First-principles data

orthorhombic SnS (space group No. 62), -1.5% biaxial strain parallel to (001)
functional: CAM-B3LYP
calculated bandgap energy: 3.81 eV
lab value: unstrained SnS (orthorhombic, Pnma): band gap = 1.1 eV (approximate)

Cd2MgZn3Se6 (space group P1)
functional: r2SCAN+D3(BJ)
effective mass of electrons: 0.13 m_e

Li<sub>5</sub>Cd<sub>4</sub> (space group No. 164)
functional: DFT (PBEsol)
density of states N(E) averaged over approximately E<sub>F</sub> ± 0.2 eV: 0.367 states/eV per atom

SrZn<sub>2</sub>Cl<sub>5</sub>F (space group No. 8)
functional: SevenNet-0+D3(BJ) (machine-learned potential)
frequency of the highest optical mode at Γ in the computed cell: 369.2 cm-1

Li<sub>2</sub>AgBiI<sub>6</sub> (space group No. 146)
functional: DFT (PBEsol)
remark: without LO-TO splitting
highest optical phonon frequency at Γ: 220 cm-1

NbWVC<sub>3</sub> (space group No. 8)
functional: r2SCAN meta-GGA
crystal density: 9.615 g/cm^3
average nearest-neighbor distance: 2.136 Å
cell length a: 7.501 Å
lattice parameter b: 2.938 Å
unit cell dimension c: 5.855 Å
interaxial angle β in the conventional cell: 103.2 deg

Sr<sub>2</sub>CoO<sub>2</sub>Cl<sub>2</sub> (space group No. 139)
functional: SevenNet-l3i5 (machine-learned potential)
remark: without LO-TO splitting
highest optical phonon frequency at Γ: 398 cm-1

MnAg<sub>2</sub>AuS<sub>4</sub> (space group No. 121)
functional: r2SCAN+rVV10
calculated bandgap energy: 0.00 eV

Ti<sub>3</sub>NbN<sub>4</sub> (space group No. 139)
functional: HSE06 hybrid DFT
calculated bandgap energy: 0.00 eV

LiHfIrGe (space group No. 216)
functional: DFT (PBEsol)
remark: without LO-TO splitting
highest optical phonon frequency at Γ: 406 cm-1

TaPd<sub>6</sub>Sn (space group No. 123)
functional: DFT (PBEsol)
formation energy per atom: -0.53 eV per atom

TaCu<sub>2</sub> (space group No. 139)
functional: r2SCAN meta-GGA
density of states N(E) averaged over approximately E<sub>F</sub> ± 0.2 eV: 0.770 states/eV per atom
mean Fermi velocity ⟨v<sub>F</sub>⟩: 5.498 10⁵ m/s

Ge2MnSe4 (space group R-3m)
functional: DFT-LDA
remark: doubtful: it includes the strain energy of another functional's geometry
formation energy per atom: -0.25 eV per atom

SnSiGe<sub>2</sub> (space group No. 115), under 1 GPa
functional: r2SCAN meta-GGA
volumetric strain: -1.438 %

MnGa (space group No. 63), +3.6% shear, axes [100] and [010]
functional: HSE06 hybrid DFT
frequency of the lowest Γ-point optical mode (negative values denote imaginary frequencies): 71.50 cm-1

PtSe<sub>2</sub> (space group No. 166)
functional: r2SCAN-L
calculated minimum direct band gap: 0.705 eV